Within r2SCAN+rVV10, the band of the C-C stretch of CH3 bonded to C (mixed with the rock of CH3 bonded to C; the higher in wavenumber of 2 such; 2 modes per cell) at the reacting site after the step O-H* + SiMe3(NEt2) → O-SiMe2(NEt2)* + CH4 on a-SiO₂ terminated by OH at an areal density of 4.1 nm⁻² (cell area 1.5 nm²) (remark: such values missed their lab check in r2SCAN+rVV10; one small patch, and a learned potential made the glass; the product may have lower forms) is found to have an intensity-weighted average harmonic wavenumber of 1039 cm⁻¹.